## InGaZnO4 in the amorphous phase, H atom (of a hydroxyl; nearest O at 0.977 and 1.86 Å; its O has Zn at 2.04 Å (which has 3 O), Ga at 2.06 Å (5 O), Ga at 2.20 Å (5 O)) at interstitial H (charge -1; as a hydroxyl; nearest metals Ga at 2.2 Å, Zn at 2.4 Å, Ga at 2.4 Å, In at 2.9 Å and Ga at 3.0 Å)
DFT (r2SCAN) results
remark: such values missed their lab check, which had only other elements; a learned potential made the glass; metals trap two of the electrons, and in HSE06 such forms are almost never as stable as charge +1; includes a lasting rearrangement of the glass
C_Q(²H): 0.255 MHz
ηQ: 0.03

## amorphous 2:1:1 indium-gallium-zinc oxide, H atom (of a hydroxyl; nearest O at 0.992 and 1.74 Å; its O has Ga at 1.95 Å (which has 4 O), Zn at 2.08 Å (4 O), Zn at 2.10 Å (5 O)) at interstitial H (charge -1; as a hydroxyl; nearest metals Ga at 2.3 Å, Ga at 2.4 Å, Zn at 2.6 Å, Zn at 2.6 Å and Zn at 2.6 Å)
HSE06 on r²SCAN geometries results
remark: such values missed their lab check, which had only other elements; a learned potential made the glass; it may ionize in a larger cell; metals trap two of the electrons, and in HSE06 such forms are almost never as stable as charge +1
C_Q(²H): 0.210 MHz
ηQ: 0.08

## amorphous gallium-zinc oxide (1:5 Ga:Zn), H atom (neighbours Zn at 1.66 Å (which has 3 O), Zn at 1.78 Å (3 O), Zn at 2.01 Å (2 O); nearest O at 2.77 and 2.79 Å) at an O vacancy holding one H (charge -1; as H on metal; the missing O was bonded to 1 Ga and 3 Zn; nearest metals Zn at 1.4 Å, Zn at 1.9 Å, Zn at 2.0 Å, Ga at 2.3 Å and Zn at 3.3 Å)
LAK on r²SCAN geometries results
remark: such values missed their lab check, which had only other elements; a learned potential made the glass; it may ionize in a larger cell; metals trap two of the electrons, and in HSE06 such forms are almost never as stable as charge +1
C_Q(²H): 0.055 MHz
ηQ: 0.52

## amorphous 5:1:3 indium-gallium-zinc oxide, H atom (of a hydroxyl; nearest O at 1.003 and 1.64 Å; its O has In at 2.16 Å (which has 6 O), In at 2.17 Å (6 O), In at 2.38 Å (5 O)) at interstitial H (charge +1; as a hydroxyl; nearest metals Zn at 2.4 Å, In at 2.7 Å, In at 2.9 Å, In at 2.9 Å and In at 2.9 Å)
DFT (r2SCAN) results
remark: such values missed their lab check, which had only other elements; a learned potential made the glass; includes a lasting rearrangement of the glass
C_Q(²H): 0.185 MHz
ηQ: 0.02

## amorphous indium-gallium oxide (1:1 In:Ga), H atom (neighbours Ga at 1.71 Å (which has 4 O), In at 1.98 Å (5 O); nearest O at 2.35 and 2.47 Å) at interstitial H (charge -1; as H on metal; nearest metals Ga at 1.7 Å, In at 2.0 Å, Ga at 3.3 Å, In at 3.3 Å and In at 3.4 Å)
DFT (r2SCAN) results
remark: such values missed their lab check, which had only other elements; a learned potential made the glass; usually not the lowest form at this charge
C_Q(²H): 0.068 MHz
ηQ: 0.12

## amorphous 2:1:2 indium-gallium-zinc oxide, H atom (neighbours Ga at 1.67 Å (which has 3 O), Zn at 1.75 Å (3 O); nearest O at 2.64 and 2.67 Å) at an O vacancy holding one H (charge -1; as H on metal; the missing O was bonded to 2 Ga and 1 Zn; nearest metals Zn at 1.7 Å, Ga at 1.8 Å, Ga at 2.6 Å, Zn at 2.9 Å and In at 3.2 Å)
HSE06 on r²SCAN geometries results
remark: such values missed their lab check, which had only other elements; a learned potential made the glass; it may ionize in a larger cell; metals trap two of the electrons, and in HSE06 such forms are almost never as stable as charge +1; includes a lasting rearrangement of the glass
C_Q(²H): 0.074 MHz
ηQ: 0.18

## amorphous indium-gallium oxide (1:2 In:Ga), H atom (neighbours In at 1.97 Å (which has 5 O), In at 2.00 Å (4 O); nearest O at 2.50 and 2.54 Å) at an O vacancy holding two H (charge 0; as two H on metals; the missing O was bonded to 1 In and 2 Ga; nearest metals Ga at 1.9 Å, In at 2.4 Å, In at 3.1 Å, Ga at 3.3 Å and Ga at 3.4 Å)
HSE06 on r²SCAN geometries results
remark: such values missed their lab check, which had only other elements; a learned potential made the glass; includes a lasting rearrangement of the glass; the sign means little, as η is near 1
C_Q(²H): -0.029 MHz
ηQ: 0.95

## amorphous 3:1:2 indium-gallium-zinc oxide, H atom (neighbours Zn at 1.70 Å (which has 3 O), Zn at 1.92 Å (3 O), Ga at 2.00 Å (4 O); nearest O at 2.57 and 2.68 Å) at an O vacancy holding two H (charge +2; as one H on metal and a hydroxyl; the missing O was bonded to 1 In, 1 Ga and 2 Zn; nearest metals Zn at 1.7 Å, Ga at 2.0 Å, Zn at 2.1 Å, In at 3.0 Å and Ga at 3.4 Å)
LAK on r²SCAN geometries results
remark: such values missed their lab check, which had only other elements; a learned potential made the glass; includes a lasting rearrangement of the glass
C_Q(²H): 0.044 MHz
ηQ: 0.88

## amorphous In-Ga-Zn oxide (In:Ga:Zn = 1:1:2), H atom (neighbours Ga at 1.56 Å (which has 3 O), Zn at 1.93 Å (4 O); nearest O at 2.23 and 2.34 Å) at interstitial H (charge -1; as H on metal; nearest metals Ga at 1.6 Å, Zn at 1.9 Å, Zn at 2.3 Å, In at 3.0 Å and Zn at 3.2 Å)
DFT (r2SCAN) results
remark: such values missed their lab check, which had only other elements; a learned potential made the glass; usually not the lowest form at this charge; includes a lasting rearrangement of the glass
C_Q(²H): 0.084 MHz
ηQ: 0.06

## amorphous 2:2:1 indium-gallium-zinc oxide, H atom (of a hydroxyl; nearest O at 1.034 and 1.44 Å; its O has Ga at 1.86 Å (which has 4 O), In at 2.09 Å (6 O)) at interstitial H (charge +1; as a hydroxyl; nearest metals Ga at 2.5 Å, Ga at 2.5 Å, In at 2.6 Å, Ga at 2.7 Å and In at 3.1 Å)
LAK on r²SCAN geometries results
remark: such values missed their lab check, which had only other elements; a learned potential made the glass
C_Q(²H): 0.120 MHz
ηQ: 0.14

## amorphous In-Zn oxide (In:Zn = 1:1), H atom (neighbours In at 1.96 Å (which has 5 O), In at 2.01 Å (5 O), In at 2.39 Å (5 O); nearest O at 2.57 and 2.76 Å) at an O vacancy holding two H (charge +2; as one H on metal and a hydroxyl; the missing O was bonded to 4 In; nearest metals In at 2.0 Å, In at 2.1 Å, In at 2.4 Å, In at 2.6 Å and In at 3.5 Å)
HSE06 on r²SCAN geometries results
remark: such values missed their lab check, which had only other elements; a learned potential made the glass
C_Q(²H): 0.047 MHz
ηQ: 0.33

## amorphous 3:1:1 indium-gallium-zinc oxide, H atom (neighbours In at 1.91 Å (which has 4 O), In at 1.92 Å (5 O); nearest O at 2.32 and 2.56 Å) at interstitial H (charge -1; as H on metal; nearest metals In at 1.9 Å, In at 1.9 Å, Ga at 2.7 Å, Zn at 3.0 Å and Zn at 3.0 Å)
LAK on r²SCAN geometries results
remark: such values missed their lab check, which had only other elements; a learned potential made the glass; usually not the lowest form at this charge; includes a lasting rearrangement of the glass
C_Q(²H): 0.036 MHz
ηQ: 0.81

## amorphous 4:1:1 indium-gallium-zinc oxide, H atom (neighbours Zn at 1.65 Å (which has 3 O), Ga at 1.74 Å (4 O); nearest O at 2.40 and 2.57 Å) at interstitial H (charge -1; as H on metal; nearest metals Zn at 1.7 Å, Ga at 1.7 Å, Zn at 2.3 Å, Zn at 2.7 Å and Ga at 3.1 Å)
DFT (r2SCAN) results
remark: such values missed their lab check, which had only other elements; a learned potential made the glass; usually not the lowest form at this charge
C_Q(²H): 0.055 MHz
ηQ: 0.66

## amorphous indium-zinc oxide (2:1 In:Zn), H atom (of a hydroxyl; nearest O at 0.982 and 1.80 Å; its O has Zn at 2.02 Å (which has 4 O), Zn at 2.13 Å (5 O), In at 2.24 Å (6 O)) at interstitial H (charge +1; as a hydroxyl; nearest metals Zn at 2.3 Å, In at 2.6 Å, In at 2.6 Å, Zn at 2.6 Å and In at 2.9 Å)
HSE06 on r²SCAN geometries results
remark: such values missed their lab check, which had only other elements; a learned potential made the glass
C_Q(²H): 0.243 MHz
ηQ: 0.04

## amorphous indium-gallium oxide (2:1 In:Ga), H atom (neighbours In at 1.82 Å (which has 6 O), In at 2.22 Å (5 O); nearest O at 2.64 and 2.72 Å) at an O vacancy holding one H (charge +1; as H on metal; the missing O was bonded to 2 In and 1 Ga; nearest metals In at 2.0 Å, In at 2.1 Å, Ga at 2.8 Å, In at 3.1 Å and Ga at 3.2 Å)
HSE06 on r²SCAN geometries results
remark: such values missed their lab check, which had only other elements; a learned potential made the glass; includes a lasting rearrangement of the glass
C_Q(²H): 0.046 MHz
ηQ: 0.39

## amorphous In-Ga-Zn oxide (In:Ga:Zn = 1:3:2), H atom (neighbours Ga at 1.80 Å (which has 4 O), In at 2.04 Å (5 O), In at 2.25 Å (4 O); nearest O at 2.38 and 2.40 Å) at an O vacancy holding one H (charge +1; as H on metal; the missing O was bonded to 2 In and 1 Ga; nearest metals Ga at 1.8 Å, In at 2.1 Å, In at 2.2 Å, Ga at 3.1 Å and Ga at 3.2 Å)
DFT (r2SCAN) results
remark: such values missed their lab check, which had only other elements; a learned potential made the glass
C_Q(²H): -0.032 MHz
ηQ: 0.51

## amorphous Ga-Zn oxide (Ga:Zn = 2:1), H atom (neighbours Ga at 1.57 Å (which has 3 O); nearest O at 2.65 and 2.75 Å) at an O vacancy holding two H (charge 0; as two H on metals; the missing O was bonded to 3 Ga; nearest metals Ga at 1.6 Å, Ga at 2.2 Å, Ga at 3.1 Å, Zn at 3.2 Å and Ga at 3.3 Å)
DFT (r2SCAN) results
remark: such values missed their lab check, which had only other elements; a learned potential made the glass
C_Q(²H): 0.071 MHz
ηQ: 0.08

## amorphous In-Ga-Zn oxide (In:Ga:Zn = 5:1:6), H atom (of a hydroxyl; nearest O at 0.971 and 2.73 Å; its O has Zn at 1.99 Å (which has 4 O), Zn at 2.08 Å (4 O), In at 2.35 Å (6 O)) at interstitial H (charge -1; as a hydroxyl; nearest metals Zn at 2.4 Å, Zn at 2.5 Å, In at 2.7 Å, Zn at 2.9 Å and Zn at 3.3 Å)
DFT (r2SCAN) results
remark: such values missed their lab check, which had only other elements; a learned potential made the glass; it may ionize in a larger cell; metals trap two of the electrons, and in HSE06 such forms are almost never as stable as charge +1
C_Q(²H): 0.289 MHz
ηQ: 0.01

## amorphous indium-zinc oxide (1:5 In:Zn), H atom (of a hydroxyl; nearest O at 0.970 and 2.47 Å; its O has Zn at 2.06 Å (which has 4 O), Zn at 2.07 Å (4 O), Zn at 2.09 Å (4 O)) at interstitial H (charge +1; as a hydroxyl; nearest metals Zn at 2.4 Å, Zn at 2.5 Å, Zn at 2.5 Å, Zn at 2.6 Å and Zn at 2.7 Å)
HSE06 on r²SCAN geometries results
remark: such values missed their lab check, which had only other elements; a learned potential made the glass; includes a lasting rearrangement of the glass
C_Q(²H): 0.294 MHz
ηQ: 0.04

## amorphous In-Ga-Zn oxide (In:Ga:Zn = 4:2:3), H atom (of a hydroxyl; nearest O at 0.994 and 1.76 Å; its O has Zn at 1.93 Å (which has 4 O), Zn at 2.20 Å (4 O), In at 2.37 Å (3 O)) at interstitial H (charge -1; as a hydroxyl; nearest metals Zn at 2.5 Å, Zn at 2.5 Å, In at 2.6 Å, In at 2.9 Å and In at 3.0 Å)
LAK on r²SCAN geometries results
remark: such values missed their lab check, which had only other elements; a learned potential made the glass; it may ionize in a larger cell; metals trap two of the electrons, and in HSE06 such forms are almost never as stable as charge +1
C_Q(²H): 0.207 MHz
ηQ: 0.04